Calculated properties

At the r²SCAN level, an O atom (bonded to 1 In, 2 Ga and 1 Zn at 1.91 to 2.21 Å) in a-InGaZnO₄ (low density, 5.24 g/cc) (melt-quench model no. 1, without defects) (remark: such values missed their lab check; a learned potential made the glass) shows a quadrupole coupling C_Q of ¹⁷O of 3.92 MHz and a field-gradient asymmetry η of 0.51.

According to r2SCAN with semicore states, an O atom (bonded to 2 In, 1 Ga and 1 Zn at 1.87 to 2.27 Å) in amorphous phase of In-Ga-Zn-O with 3:1:1 cation stoichiometry (melt-quench model no. 3, without defects) (remark: such values missed their lab check; a learned potential made the glass) has a quadrupole coupling C_Q of ¹⁷O of -1.68 MHz.

At the r²SCAN level, an O atom (bonded to 2 Ga and 1 Zn; 2.58 Å from the defect) at interstitial H (charge -1; as H on metal; nearest metals Ga at 1.6 Å, Ga at 2.1 Å, Zn at 2.9 Å, Ga at 3.2 Å and Ga at 3.2 Å) in amorphous phase of In-Ga-Zn-O with 2:1:2 cation stoichiometry (remark: such values missed their lab check; a learned potential made the glass; usually not the lowest form at this charge) shows a quadrupole coupling C_Q of ¹⁷O of 4.63 MHz and a field-gradient asymmetry η of 0.52.

According to LAK on r2SCAN geometries, an O atom (bonded to 3 In; 2.71 Å from the defect) at an O vacancy holding one H (charge +1; as H on metal; the missing O was bonded to 1 In and 3 Zn; nearest metals Zn at 1.9 Å, Zn at 2.0 Å, Zn at 2.1 Å, Zn at 2.7 Å and In at 3.0 Å) in a-In-Zn-O (cation ratio In:Zn = 1:1) (remark: such values missed their lab check; a learned potential made the glass; includes a lasting rearrangement of the glass) has a quadrupole coupling C_Q of ¹⁷O of 4.56 MHz.

At the LAK on r2SCAN geometries level, an O atom (bonded to 3 Ga; 3.10 Å from the defect) at interstitial H (charge +1; as a hydroxyl; nearest metals Ga at 2.5 Å, Ga at 2.6 Å, In at 2.7 Å, Ga at 2.7 Å and In at 2.9 Å) in amorphous In-Ga oxide (In:Ga = 1:2) (remark: such values missed their lab check; a learned potential made the glass; includes a lasting rearrangement of the glass) shows a quadrupole coupling C_Q of ¹⁷O of 5.39 MHz.

According to r²SCAN, an O atom (bonded to 3 In; 2.70 Å from the defect) at interstitial H (charge -1; as H on metal; nearest metals In at 1.7 Å, In at 2.1 Å, Zn at 2.5 Å, In at 3.2 Å and In at 3.4 Å) in amorphous phase of In-Ga-Zn-O with 2:1:1 cation stoichiometry (remark: such values missed their lab check; a learned potential made the glass; usually not the lowest form at this charge; includes a lasting rearrangement of the glass) has a quadrupole coupling C_Q of ¹⁷O of 4.63 MHz and a field-gradient asymmetry η of 0.12.

According to LAK on r2SCAN geometries, an O atom (bonded to 3 In and 1 Zn at 2.08 to 2.40 Å) in a-In-Zn-O (cation ratio In:Zn = 1:2) (melt-quench model no. 2, without defects) (remark: such values missed their lab check; a learned potential made the glass) has a quadrupole coupling C_Q of ¹⁷O of 2.54 MHz.

According to LAK on r2SCAN geometries, an O atom (bonded to 1 Ga and 3 Zn; to 1 Ga and 2 Zn without the defect; 2.38 Å from the defect) at interstitial H (charge -1; as H on metal; nearest metals Zn at 1.7 Å, Ga at 1.7 Å, Zn at 2.8 Å, Zn at 2.9 Å and Ga at 3.1 Å) in amorphous phase of In-Ga-Zn-O with 5:1:3 cation stoichiometry (remark: such values missed their lab check; a learned potential made the glass; usually not the lowest form at this charge; includes a lasting rearrangement of the glass; the sign means little, as η is near 1) has a quadrupole coupling C_Q of ¹⁷O of 1.61 MHz.